Simulation summary

When Nb substituting for Hf (site 2 of 4) in Hf4S5Se3 (P3m1) (1 in 12) is calculated with LDA (remark: doubtful: the moment doesn't fit the electron count, so bands are partly filled on this k-mesh), the total spin moment m_s of the cell is 0.610 Bohr magnetons and the maximum spin magnetic moment on a single atom is 0.281 Bohr magnetons.

We ran WC on NbGa5Se9 (#1) (intermediate pair) and found that its total spin moment m_s of the cell is 3.999 Bohr magnetons and its maximum spin magnetic moment on a single atom is 1.149 Bohr magnetons.

When Hg at the Ga position (site 1 of 3) in InGa3Te3Se (#156) (site fraction 1/12) is calculated with OFR2 (remark: doubtful: the moment doesn't fit the electron count, so bands are partly filled on this k-mesh), the total spin moment m_s of the cell is 0.557 Bohr magnetons and the maximum spin magnetic moment on a single atom is 0.026 Bohr magnetons.

When Cl at the Se position (site 4 of 4) in Se2F (#1) (dopant: Cl, 4.17%) is calculated with r²SCAN+D3(BJ), the total spin moment m_s of the cell is 1 Bohr magnetons and the maximum spin magnetic moment on a single atom is 0.236 Bohr magnetons.

When a neutral Te vacancy (next to 4 Sc) in CsSc3Cu2Te6 (C2/m) (36-atom cell) is calculated with r²SCAN+D3(BJ)-ATM (remark: doubtful: the moment doesn't fit the electron count, so bands are partly filled on this k-mesh), the total spin moment m_s of the cell is 1.242 Bohr magnetons and the maximum spin magnetic moment on a single atom is 0.139 Bohr magnetons.

We ran r²SCAN on N substituting for O (next to 1 Lu and 2 Ta) in LuTaO4 (C2/m) (1 in 24) and found that its total spin moment m_s of the cell is 1 Bohr magnetons and its maximum spin magnetic moment on a single atom is 0.646 Bohr magnetons.

We ran PBEsol on the neutral O vacancy (next to 1 Fe and 1 Hf) in Ba3HfFe2O9 (#164) (periodic cell with 30 atoms) and found that its total spin moment m_s of the cell is 14 Bohr magnetons and its maximum spin magnetic moment on a single atom is 3.479 Bohr magnetons.

When Se at the Br position (site 1 of 3) in molybdenum(IV) bromide (#12) (site fraction 1/24) is calculated with mBEEF, the total spin moment m_s of the cell is 5 Bohr magnetons and the maximum spin magnetic moment on a single atom is 0.938 Bohr magnetons.

When Rh at the Sr position in scheelite-type strontium molybdate(VI) (#88) (site fraction 1/4) is calculated with PBEsol, the total spin moment m_s of the cell is 1 Bohr magnetons and the maximum spin magnetic moment on a single atom is 0.613 Bohr magnetons.

We ran r²SCAN on a neutral S vacancy in GdTlS2 (R-3m) (28-atom cell) and found that its total spin moment m_s of the cell is 49 Bohr magnetons and its maximum spin magnetic moment on a single atom is 7.009 Bohr magnetons.

When B at the Si position in SiSSe (#12) (site fraction 1/12) is calculated with rVV10, the total spin moment m_s of the cell is 0.959 Bohr magnetons and the maximum spin magnetic moment on a single atom is 0.123 Bohr magnetons.

We ran PBEsol on the neutral Al vacancy in Ga2AlP3 (#9) (periodic cell with 48 atoms) (remark: doubtful: the moment doesn't fit the electron count, so bands are partly filled on this k-mesh) and found that its total spin moment m_s of the cell is 0.507 Bohr magnetons and its maximum spin magnetic moment on a single atom is 0.106 Bohr magnetons.

We ran vdW-DF on Li at the Sn position in Cd3SnSe4 (#121) (site fraction 1/4) (remark: doubtful) and found that its total spin moment m_s of the cell is 0.000 Bohr magnetons and its maximum spin magnetic moment on a single atom is 0.000 Bohr magnetons.

We ran optB88-vdW on Fe substituting for Si in Ba2MgSi2O7 (C2/c) (1 in 8) and found that its total spin moment m_s of the cell is 4 Bohr magnetons and its maximum spin magnetic moment on a single atom is 2.928 Bohr magnetons.

We ran r²SCAN on Bi at the Mg position (6-fold site) in ordered inverse spinel dimagnesium titanate (site fraction 1/8) and found that its total spin moment m_s of the cell is 0.999 Bohr magnetons and its maximum spin magnetic moment on a single atom is 0.717 Bohr magnetons.

When the neutral Co vacancy in double perovskite Ca2CoWO6 (periodic cell with 40 atoms) is calculated with r²SCAN, the total spin moment m_s of the cell is 11 Bohr magnetons and the maximum spin magnetic moment on a single atom is 3.001 Bohr magnetons.

We ran PBEsol on the neutral Tl vacancy (3-fold site) in Tl2CuAsO4 (#4) (periodic cell with 32 atoms) and found that its total spin moment m_s of the cell is 1 Bohr magnetons and its maximum spin magnetic moment on a single atom is 0.205 Bohr magnetons.

We ran SOGGA on As at the O position (next to 1 Co) in Sr4TiCoO8 (#65) (site fraction 1/16) (remark: doubtful: the moment doesn't fit the electron count, so bands are partly filled on this k-mesh) and found that its total spin moment m_s of the cell is 0.663 Bohr magnetons and its maximum spin magnetic moment on a single atom is 1.288 Bohr magnetons.

When a neutral Sc vacancy (4-fold site) in Ba2Sc2O5 (Ima2) (36-atom cell) is calculated with r²SCAN+D3(BJ), the total spin moment m_s of the cell is 3 Bohr magnetons and the maximum spin magnetic moment on a single atom is 0.782 Bohr magnetons.

We ran WC on a neutral Pb vacancy (4-fold site) in Pb4F7I (Cmcm) (24-atom cell) (remark: doubtful: the moment doesn't fit the electron count, so bands are partly filled on this k-mesh) and found that its total spin moment m_s of the cell is 1.152 Bohr magnetons and its maximum spin magnetic moment on a single atom is 0.227 Bohr magnetons.

When a neutral Na vacancy in CsRbNa2S2 (P4mm) (48-atom cell) is calculated with N12 (remark: doubtful: the moment doesn't fit the electron count, so bands are partly filled on this k-mesh), the total spin moment m_s of the cell is 0.502 Bohr magnetons and the maximum spin magnetic moment on a single atom is 0.055 Bohr magnetons.

When the neutral Al vacancy (4-fold site) in Mg2Al3GaO8 (#8) (periodic cell with 56 atoms) is calculated with r²SCAN, the total spin moment m_s of the cell is 3 Bohr magnetons and the maximum spin magnetic moment on a single atom is 0.604 Bohr magnetons.

When Ca at the Ga position in rock-salt gallium mononitride (#225) (site fraction 1/16) is calculated with HSE06 (remark: doubtful), the total spin moment m_s of the cell is 0.500 Bohr magnetons and the maximum spin magnetic moment on a single atom is 0.044 Bohr magnetons.

We ran PBEsol on Cd at the Lu position in YLu2TaO7 (#63) (site fraction 1/8) (remark: doubtful: the moment doesn't fit the electron count, so bands are partly filled on this k-mesh) and found that its total spin moment m_s of the cell is 0.845 Bohr magnetons and its maximum spin magnetic moment on a single atom is 0.249 Bohr magnetons.

We ran r²SCAN+rVV10 on the neutral Li interstitial in Mg6NiO8 (#225) (periodic cell with 60 atoms) and found that its total spin moment m_s of the cell is 1 Bohr magnetons and its maximum spin magnetic moment on a single atom is 0.836 Bohr magnetons.

We ran r²SCAN on Mn at the Cu position (site 2 of 2) in Y2Cu2Te (#187) (dopant: Mn, 25%) (remark: doubtful) and found that its total spin moment m_s of the cell is 3.246 Bohr magnetons.

When the neutral As vacancy (site 1 of 7) in In4Ga2AlAs7 (#8) (periodic cell with 42 atoms) is calculated with LDA (remark: doubtful: the moment doesn't fit the electron count, so bands are partly filled on this k-mesh), the total spin moment m_s of the cell is 0.637 Bohr magnetons and the maximum spin magnetic moment on a single atom is 0.126 Bohr magnetons.

We ran rVV10 on Nb at the Mo position (site 1 of 3) in Mo2STe3 (#187) (site fraction 1/12) (remark: doubtful) and found that its total spin moment m_s of the cell is 0.196 Bohr magnetons and its maximum spin magnetic moment on a single atom is 0.062 Bohr magnetons.

When Ti substituting for Ba (9-fold site) in orthorhombic BaSi2 (Pnma) (1 in 8) is calculated with PBEsol, the total spin moment m_s of the cell is 1.998 Bohr magnetons and the maximum spin magnetic moment on a single atom is 1.099 Bohr magnetons.

We ran vdW-DF2 on a neutral native Fe interstitial in RbAg2FeV2O8 (#147) (periodic cell with 42 atoms) (remark: not the ground state) and found that its total spin moment m_s of the cell is 17 Bohr magnetons and its maximum spin magnetic moment on a single atom is 3.692 Bohr magnetons.

We ran MS1 on Ni at the Cu position in LaCuO2 (#194) (site fraction 1/8) and found that its total spin moment m_s of the cell is 1 Bohr magnetons and its maximum spin magnetic moment on a single atom is 0.840 Bohr magnetons.

We ran r²SCAN+D3(BJ) on Ti at the Si position in copper(II) metasilicate (#51) (dopant: Ti, 12.5%) (remark: not the ground state) and found that its total spin moment m_s of the cell is 8 Bohr magnetons and its maximum spin magnetic moment on a single atom is 0.721 Bohr magnetons.